Simulation summary

We ran r²SCAN+rVV10 and r²SCAN on MgGa2TeSe3 (P1) and found that its wavenumber of the most intense infrared band is 277 1/cm, its IR intensity of the most intense mode is 270 km/mol, its total infrared intensity is 1593 km/mol and its highest infrared-active longitudinal optical mode frequency is 307 1/cm. We ran r²SCAN+rVV10 on Mo2SeS3 (P3m1, no. 156) (at 600 kelvin) and found that its median vg of heat-carrying phonons along the κ_max direction is 3.0 km/s and its median phonon lifetime (heat-carrying modes, κ_max direction) is 16 ps. We ran r²SCAN and r²SCAN+rVV10 on CaSn2GeTe4 (P2/m) (remark: has imaginary modes) and found that its high-frequency dielectric constant is 26.7, its refractive index n is 5.16, its birefringence is 0.280, its below-bandgap Fresnel reflectance is 0.456, its high-frequency polarizability α∞ is 52.5 Å³ per formula unit and its highest infrared-active longitudinal optical mode frequency is 199 1/cm. When FeOF (Pnma, no. 62) (at 300 kelvin) is calculated with r²SCAN+U, the lattice thermal conductivity (κl) along [100] is 5.2 W/m·K, the κL,b is 11 W/m·K and the lattice part of the thermal conductivity along c is 6.3 W/m·K. We ran r²SCAN+U and HSE06 on Mn2SrF6 (P-31m, no. 162) and found that its highest infrared-active longitudinal optical mode frequency is 464 1/cm. When OsLa3O7 (Cmcm, no. 63) is calculated with r²SCAN and HSE06, the highest infrared-active longitudinal optical mode frequency is 693 1/cm. We ran r2SCAN on CmCl3 (P63/m, no. 176) and found that its root-mean-square displacement of Cm along one axis at 0 K is 0.033 Å and its rms vibrational amplitude of chlorine along a single axis at T = 0 K is 0.055 Å. We ran r²SCAN+SOC on electron transport in rocksalt CdSe (remark: The undoped crystal's own electrons and holes change the coefficient by 10 μV/K or more up to 10¹⁹ per cm³ at 300 K, up to 10²⁰ at 600 K and up to 10²⁰ at 900 K, and the second set's often at heavier doping and lower temperature too. Those values, of which some even have their sign reversed, hang on the overlap, and on giving electrons and holes the same relaxation time. r2SCAN can close a real gap. HSE06 gives these bands a gap of 0.27 eV) and found that its thermopower S with 1e+18 carriers/cm³ at 900 K is 16 μV K⁻¹, its thermopower S with 1e+19 carriers/cm³ at 900 K is 12 μV K⁻¹ and its thermopower S with 1e+20 carriers/cm³ at 900 K is -33 μV K⁻¹.